Computed values

We ran r²SCAN+rVV10 on polar orthorhombic ZrO2 with Sn substituting for 6.25% of the cations (coherently strained (111) film, -2% biaxial, disorder represented by one Zr30Sn2O64 quasirandom cell, single ferroelectric domain, 1-axis long, 3-axis parallel to the fluorite-referenced polarization) and found that its clamped-ion piezoelectric constant e33 is 0.64 C/m², its internal-strain part of the piezoelectric constant e33 is -2.96 C/m² and its clamped-ion elastic constant C33 is 440 GPa. We ran r²SCAN+rVV10 on polar orthorhombic (Pca21) HfO2 with Mg on 6.25% of the cation sites and compensating vacancies on 3.12% of the O sites ((001) film at -2% biaxial strain, one quasi-random Hf30Mg2O62 cell, single domain, axis 1 the long one and 3 along the polarization as counted from fluorite) and found that its clamped-ion piezoelectric constant e33 is 0.56 C/m², its internal-strain part of the piezoelectric constant e33 is -0.68 C/m² and its clamped-ion elastic constant C33 is 475 GPa. We ran r²SCAN+rVV10 on (Mg, Si)-codoped w-Al0.67Sc0.33N with Mg on 2.08% and Si on 2.08% of cation sites (single-domain, fully relaxed Al30Sc16SiMgN48 supercell, one special quasi-random structure) and found that its clamped-ion piezoelectric constant e33 is -0.52 C/m², its internal-strain part of the piezoelectric constant e33 is 3.03 C/m² and its clamped-ion elastic constant C33 is 364 GPa. When polar orthorhombic Hf0.5Zr0.5O2 (space group Pca2_1) with 3.12% of the cations replaced by Ca and 3.12% by W (σ = 0, Hf15Zr15CaWO64 SQS (one configuration), monodomain, direction 1 = longest axis, direction 3 = +P defined from the fluorite structure) is calculated with r²SCAN+rVV10, the clamped-ion piezoelectric constant e33 is 0.63 C/m², the internal-strain part of the piezoelectric constant e33 is -2.23 C/m² and the clamped-ion elastic constant C33 is 436 GPa.